- MgScS2 (Fd-3m): r²SCAN difference in %R between polarizations (λ = 555 nm) 0 points
- W2SmCsO8(001) slab (C2/c): r2SCAN+rVV10 surface energy per unit area 0.8 J/m^2